Simulation summary

[HSE06] Ti6InSn (P-6m2, no. 187): E_form = -0.24 eV atom⁻¹